First-principles data

compound	symmetry	case	method	remark	density of electronic states g(E) within roughly 0.4 eV on either side of the Fermi level [states/eV per atom]
HfZr2Pt4Ge4	Immm	at 6 gigapascals	HSE06 hybrid DFT	doubtful: the average over energy may be far from the value at the Fermi level itself, and can even change the other way	0.211